First-principles data

AlMn₄Ti₅ (P4/mmm, tetragonal); DFT (r2SCAN); field gradient Vzz (Al): -0.51 ×10²¹ V/m²; field gradient's asymmetry (Al): 0.00; quadrupole coupling size (Al): 1.80 MHz; highest NQR line (Al): 0.539 MHz
Ni₄LaCaSi₂ (P-6m2, hexagonal); DFT (r2SCAN); field gradient Vzz (Ca): -3.49 ×10²¹ V/m²; field gradient's asymmetry (Ca): 0.00; quadrupole coupling size (Ca): 3.44 MHz; highest NQR line (Ca): 0.737 MHz; field gradient Vzz (La): -19.8 ×10²¹ V/m²; field gradient's asymmetry (La): 0.00
IrZnCu₂O₆ (P1, triclinic); r²SCAN+U; field gradient Vzz (Zn): 6.62 ×10²¹ V/m²; field gradient's asymmetry (Zn): 0.50; quadrupole coupling size (Zn): 19.5 MHz; highest NQR line (Zn): 5.61 MHz
Au₉AgCu₂ (P4/mmm, tetragonal); DFT (r2SCAN); field gradient Vzz (Cu): -0.02 ×10²¹ V/m²; field gradient Vzz (Ag): 0.40 ×10²¹ V/m²; field gradient's asymmetry (Ag): 0.00